* tetragonal C2Re5ScSn2 in I4/mmm: PBE cell volume per atom 15 Å3/atom
* monoclinic AlGaIn2N4 in Pm, under uniaxial strain of +2% in the [010] direction, other dimensions fixed: GLLB-SC calculated direct gap Eg,dir 1.488 eV
* tetragonal AuBS2 in I-42d: PBE D_calc 6.905 g cm⁻³, average nearest-neighbour interatomic distance 2.105 Å, unit-cell edge length a 5.387 Å, length of lattice vector c 9.012 Å, ⟨dNN⟩ (Au site, 4-fold coordination) 2.522 Å
* orthorhombic CaO6SnSrTi in Pmmm, at 2.5 GPa: PET-MAD-S 1.6 (machine-learned potential) cell volume per atom 12 Å3/atom
* cubic Hf3O8Ti in P-43m: optB88-vdW calculated direct gap Eg,dir 3.413 eV
* cubic strontium hafnium oxide in Pm-3m: PBE E_f -3.3 eV per atom [experiment: SrHfO3 (Pnma): formation enthalpy -426.26 kcal/mol, or -3.6969 eV/atom (298 K)]
* trigonal Cu2GaInO4 in P-3m1, [1-100] axis strained uniaxially by +2.4%: PBE+U calculated band gap 0.7 eV
* tetragonal BaHf2O6Sr in P4/mmm, under uniaxial strain of +2.4% in the [110] direction, other dimensions fixed: PBEsol (remark: doubtful) orientationally averaged effective hole mass (harmonic average) 1.216 m₀